Calculated properties

[LDA on r2SCAN+rVV10 geometries] a free-standing (011) film of 8 cation layers cut from polar orthorhombic (Pca21) ZrO2, polar axis c, at +1.5% biaxial strain, with 1 × (OH⁻ added on the positive face and H⁺ added on the negative face) per 39 Å² cell (remark: not checked against measurements): surface energy σ (mean of both faces, relative to the equally strained crystal and free H2O at 0 K) = 1.22 J/m^2, energy relative to the bulk monoclinic (P21/c) phase without strain and free H2O at 0 K = 449.5 meV per cation, E_bulk(parent crystal, same strain) − E_bulk(monoclinic P21/c, unstrained) = 78.7 meV per cation
[PBEsol on r2SCAN+rVV10 geometries] Pbcn Hf0.5Zr0.5O2 (001) slab in vacuum (6 cation layers), clean slab, Hf and Zr on alternating planes, indexed to a 5.0 × 5.7 × 5.2 Å bulk cell (remark: not checked against measurements): surface energy σ (mean of both faces) = 1.60 J/m^2, energy with respect to the bulk monoclinic (P21/c) phase = 614.4 meV per cation, E_rel of the parent crystal (reference: bulk monoclinic P21/c) = 146.6 meV per cation, absolute value of the vacuum-level discontinuity across the film = 0.00 eV
[r2SCAN+rVV10] isolated slab with 12 metal-atom layers built from bulk ferroelectric Pca21 HfO2 in the (101) orientation, spontaneous polarization along c, positive termination takes up 1 OH⁻ and negative termination 1 H⁺, both per 36 Å² (remark: not checked against measurements): surface energy σ (mean of both faces, relative to the crystal and free H2O at 0 K) = 1.55 J/m^2, energy with respect to the bulk monoclinic (P21/c) phase and isolated H2O at 0 K = 338.8 meV per cation, E_rel of the parent crystal (reference: bulk monoclinic P21/c) = 44.8 meV per cation, formation energy per pair of surface charges from the clean film and H2O (negative when energetically favoured) = -4.387 eV